Computed values

r2SCAN+rVV10 run on P2/c ZnWO4(010) on Aea2 Si2CN4(100) finished: work of separation = 1.31 J/m², shortest distance across = 1.69 Å, interface dipole = -1.08 eV
r2SCAN+rVV10 with HSE06 band edges run on Fm-3m Au(100) on Fm-3m Ba2MgWO6(100), fit 2 (remark: this method failed a lab check: a barrier's change between two metals on one substrate) finished: electron barrier = 1.77 eV, hole barrier = 2.52 eV
r2SCAN+rVV10 with HSE06 band edges run on Al(111) (Fm-3m) deposited on Zr2N2S(0001) (P63/mmc) (remark: this method failed a lab check: a barrier's change between two metals on one substrate) finished: electron barrier = -0.0959 eV, hole barrier = 1.53 eV
r2SCAN+rVV10 with HSE06 band edges run on RhSi(100) (P213) deposited on HfO2(11-1) (P21/c) (remark: this method failed a lab check: a barrier's change between two metals on one substrate) finished: electron barrier = 1.69 eV, hole barrier = 3.98 eV
r2SCAN+rVV10 run on ScPt(110) (Pm-3m) on a MoTe2(0001) (P63/mmc) substrate, lattice match 2 (remark: this method failed a lab check: work of separation) finished: work of separation = 0.924 J/m²
r2SCAN+rVV10 run on As2Te3(100) (C2/m) on a Ge(100) (Fd-3m) substrate finished: work of separation = 0.774 J/m², shortest distance across = 2.34 Å, interface dipole = -0.312 eV
r2SCAN+rVV10 with HSE06 band edges run on Ba2MgWO6(100) (Fm-3m) covered by FeAs2(101) (Pnnm) finished: valence offset (film less substrate) = 2.75 eV, conduction offset (film less substrate) = -0.217 eV
r2SCAN+rVV10 run on K(110) in contact with HfO2(101) (tetragonal zirconia structure) (remark: this method failed a lab check: a work of adhesion's change between two substrates) finished: work of separation = 0.370 J/m², work of adhesion (at most twice the metal's surface energy) = 0.265 J/m², contact angle = 0 degrees
r2SCAN+rVV10 run on In(101) in contact with SrF2(111) (fluorite type) (remark: this method failed a lab check: a work of adhesion's change between two substrates) finished: work of separation = 0.310 J/m², work of adhesion (at most twice the metal's surface energy) = 0.315 J/m², contact angle = 113 degrees
r2SCAN+rVV10 run on Pt(100) (Fm-3m) on a PaN(100) (Fm-3m) substrate finished: work of separation = 4.85 J/m², shortest distance across = 2.62 Å, contact potential = 3.13 eV
r2SCAN+rVV10 run on Ti(0001) in contact with Sr-ended SrHfO3(010) (orthorhombic perovskite type) (remark: this method failed a lab check: a work of adhesion's change between two substrates) finished: work of separation = 1.82 J/m², work of adhesion (at most twice the metal's surface energy) = 1.82 J/m², contact angle = 104 degrees
r2SCAN+rVV10 run on In2Ge2O7(010) (C2/m) on a Se(10-10) (P3121) substrate finished: work of separation = 0.554 J/m², shortest distance across = 2.54 Å, interface dipole = 0.960 eV
r2SCAN+rVV10 run on Bi(01-12) (R-3m) on a Sc2O3(110) (Ia-3) substrate (remark: this method failed a lab check: work of separation) finished: work of separation = 0.511 J/m²
r2SCAN+rVV10 run on Fm-3m Mg2Sn(110) on Fm-3m Rb2PtCl6(110) finished: work of separation = 1.11 J/m², shortest distance across = 2.39 Å, interface dipole = -1.11 eV
r2SCAN with HSE06 band edges run on Rh on In2AsP(110) (remark: this method failed a lab check: a barrier's change between two contacts on one III–V crystal; this method failed a lab check: a barrier's change between two nitrides or other such compounds on Si or Ge) finished: electron barrier = 0.0406 eV, hole barrier = 0.710 eV
r2SCAN+rVV10 run on NiO(100) (Fm-3m) on a Cu2HgSiTe4(001) (I-42m) substrate finished: work of separation = 0.796 J/m², shortest distance across = 1.99 Å, interface dipole = -0.300 eV